DFT results

| crystal | case | theory | remark | ordinary weak-field Hall coefficient at 295 K (negative if electron-like) [×10⁻¹⁰ m³/C] |
|---|---|---|---|---|
| AuCu3-type YSn3 | after r2SCAN structural relaxation | LAK + Boltzmann transport with a constant relaxation time | the same calculation in r2SCAN missed its lab check on Hall coefficients for a constant mean free path; the mean Hall coefficient's sign depends on the scattering that is assumed | -0.448 |